Computed values

r2SCAN+rVV10 predicts that amorphous Al2O3–BaO–B2O3 (40.7 mol% Al2O3, 51.9 mol% BaO, 7.4 mol% B2O3) (remark: a learned potential made the glass) has a mean Born charge (Al) of 2.54 e, a mean Born charge (B) of 2.10 e, a mean Born charge (Ba) of 2.60 e and a mean Born charge (O) of -1.90 e.
HSE gives Zr at the Al position in amorphous Al50N50 (remark: this method failed its lab check in oxides; a learned potential made the glass; the carrier often lies away from the defect) a standard deviation over sites of the transition level above valence band (+1/-1) of 0.27 eV.